Computed values

| crystal | system | theory | remark | result |
|---|---|---|---|---|
| Hf₀.₅Zr₀.₅O₂ in the orthorhombic Pbcn structure with 12.5% Ti substitution on the cation sublattice | fully relaxed, single Hf₁₄Zr₁₄Ti₄O₆₄ SQS | r2SCAN+rVV10 | - | mean Bader charge of Ti 2.38 e; mean Bader charge of Hf 2.73 e; mean Bader charge of Zr 2.70 e; mean Bader charge of O -1.34 e |
| polar orthorhombic (Pca21) Hf0.5Zr0.5O2 with Ti on 25% of the cation sites | stress-free, one quasi-random Hf12Zr12Ti8O64 cell | r2SCAN+rVV10 | - | mean Bader charge of Ti 2.35 e; mean Bader charge of Hf 2.73 e; mean Bader charge of Zr 2.69 e; mean Bader charge of O -1.31 e |
| tetragonal (P42/nmc) HfO2 with Ti on 9.38% of the cation sites | stress-free, one quasi-random Hf29Ti3O64 cell | r2SCAN+rVV10 | the tetragonal cell is distorted, and is tetragonal only on average | mean Bader charge of Ti 2.33 e; mean Bader charge of Hf 2.74 e; mean Bader charge of O -1.35 e |
| Ti-doped antipolar orthorhombic Pbca HfO₂ with 3.12% of the cation sites occupied by Ti | fully relaxed, single Hf₃₁TiO₆₄ SQS | r2SCAN+rVV10 | - | mean Bader charge of Ti 2.36 e; mean Bader charge of Hf 2.73 e; mean Bader charge of O -1.36 e |